DFT results

compound & space group & case & functional & mean atomic volume [Å3/atom] \\
\hline
YTeBr & Pmmn, no. 59 & +2% biaxial strain in the (001) plane & r²SCAN+D3(BJ) & 35.9 \\
HfIrCuIn & F-43m, no. 216 & - & rSCAN & 16.7 \\
NaBiOTe & P4/nmm, no. 129 & - & MACE-MPA-0 (machine-learned potential) & 23.2 \\
Ba3Mg3Sb2AsH3 & R3, no. 146 & - & hybrid DFT (HSE06) & 24.6 \\